Computed values

| Crystal | Space group | Case | Theory | Result |
|---|---|---|---|---|
| Ag<sub>3</sub>Ge<sub>5</sub>P<sub>6</sub> | No. 217 | gap: own, wavelength: 365, period: 100, width: 30, height: 150 | Meep, on r2SCAN | extinction ratio of the wire-grid polariser at a wavelength of 365 nm 56.9 dB; wire-grid polarizer transmittance at 365 nm 59 % |
| Li2Ni6RhH9 | P-3m1 | - | r2SCAN meta-GGA | magnetic moment 0.00 Bohr magnetons per atom |
| InGaSeS | R3m | carriers: electrons, per-atom: 0.05 | r2SCAN meta-GGA | r2SCAN superconducting transition temperature at a doping of 0.05 electrons per atom 3.5 K; superconducting critical temperature T<sub>c</sub> at an electron doping of 0.05 per atom (anisotropic theory, r2SCAN) 3.3 K; electron-phonon coupling strength calculated with r2SCAN for 0.05 added electrons per atom 0.69; logarithmic moment ω<sub>log</sub> of the r2SCAN Eliashberg spectral function at a doping level of 0.05 e⁻/atom 9.8 meV |
| WTeSe | No. 187 | carriers: holes | PBEsol, with the gap widened to HSE06's | optical dielectric constant ε<sub>∞</sub> with the gap opened to match HSE06 14.7; static relative permittivity ε<sub>r</sub> with the bandgap opened to match HSE06 15.3 |